First-principles data

* reaction SiH4* + Br* → SiH3* + HBr* on Mo(110) precovered with 6.2 Br per nm², 1.12 nm² cell: harmonic transition-state theory on optB88-vdW//rev-vdW-DF2 (remark: the same calculation in rev-vdW-DF2 missed its lab check on clean surfaces' barriers; an adsorbed state may be short-lived; the barrier may be too high, as the path starts above the reactants' lowest state; only an estimate, as no saddle converged; further bonds break past the saddle) log10 of the reverse rate constant in s⁻¹ at 300 °C, per site at unit coverages 6.3
* SiH3F* → SiH3* + F* on Ru(0001): harmonic transition-state theory on r2SCAN+rVV10//rev-vdW-DF2 (remark: the same calculation in rev-vdW-DF2 missed its lab check on barriers; it probably has a faster way to split; only an estimate, as no saddle converged; a reactant or product has no intact minimum) log10 of the reverse rate constant in s⁻¹ at 300 °C, per site at unit coverages 7.6
* the reaction Ti(N(CH3)2)3(Cp)* → Ti(cyclo[CCHCHCHCH])(N(CH3)2)3* + H* on Si-terminated C54-TiSi2(111): harmonic transition-state theory on RPBE//rev-vdW-DF2 (remark: the surface itself rearranges; no saddle, as the path falls straight to the products) log10 of the reverse rate constant in s⁻¹ at 300 °C, per site at unit coverages 4.5, base-10 logarithm of the reactive sticking coefficient at 300 °C -24.2
* the reaction SiClCH3* → SiCH3* + Cl* on Si-terminated tetragonal MoSi2(112): harmonic transition-state theory on optB88-vdW//rev-vdW-DF2 (remark: the same calculation in rev-vdW-DF2 missed its lab check on barriers; the surface itself rearranges) log10 of the reverse rate constant in s⁻¹ at 300 °C, per site at unit coverages 7.4